Calculated properties

When Te$_{2}$SeO$_{7}$ (Pnma) is calculated with r2SCAN+D4, the lowest optical phonon frequency at Γ is 16 cm^-1, the highest phonon frequency at Γ with the non-analytical term correction is 990 cm^-1 and the lowest principal static relative permittivity is 9.30. When TaVN2 (P-6) is calculated with PBEsol, the lowest optical phonon frequency at Γ is 143 cm^-1, the maximum phonon frequency ω$_{max}$ at the Gamma point (no NAC) is 737 cm^-1 and the root-mean-square vibrational frequency is 480 cm^-1.